Simulation summary

At the r²SCAN level, Pb₃GeO₄ (#107) (remark: without LO-TO splitting) shows a top zone-centre optical mode of 519 cm^-1.
At the GW (G0W0@PBE) level, fluorite-type iron disilicide (+1% (111) biaxial strain) shows a density of states within about 0.2 eV of the Fermi energy of 0.916 states/eV per atom and an average electron speed at the Fermi level of 3.965 10⁵ m/s.
According to r2SCAN+D3(BJ)-ATM, Rb₂TlInO₄ (#10) has an enthalpy of formation of -1.5 eV atom⁻¹.
At the BEEF-vdW level, Ti4CN3 (P2/m) shows an atomic volume of 10 Å³ per atom.